DFT results

[optB88-vdW] Sr3Zn8Ga3 (P-1, no. 2), neutral vacant gallium site (5-fold site), 28-site supercell: density of states within about 0.4 eV of the Fermi energy = 0.417 states/eV per atom
[r2SCAN] TaRu3Ni3Al5 (P4mm, no. 99), silver atom occupying a ruthenium lattice site (next to 8 Al, 1 Ni and 5 Ru), sublattice concentration 1/12: density of states within about 0.4 eV of the Fermi energy = 0.480 states/eV per atom
[PBEsol] ZrTaC2 (P3m1, no. 156), scandium atom occupying a tantalum lattice site (site 2 of 3), sublattice concentration 1/9: density of states within about 0.4 eV of the Fermi energy = 0.257 states/eV per atom
[r2SCAN] Ba2CoZnN (P4/mmm, no. 123), iron atom occupying a zinc lattice site, sublattice concentration 1/6 (remark: doubtful): density of states within about 0.4 eV of the Fermi energy = 0.589 states/eV per atom, spin polarisation near the Fermi level = -14.74 %, total magnetic moment per cell = 4.096 μB, largest on-site spin moment = 2.953 μB